First-principles data

Formula & System & Theory & Remark & Solution energy (taking up rock-salt CaO and giving off monoclinic HfO2) [eV per Ca] \\
\hline
substrate-free HfO$_{2}$ film 6 cation layers thick, cut parallel to the (-111) plane of the monoclinic P21/c crystal & 1 Hf of the outermost cation layer replaced by Ca, with 1 O vacancy, per 44 Å² cell, no adsorbates & one-shot HSE06 on r²SCAN+rVV10 orbitals and geometries & not checked against measurements & -0.700 \\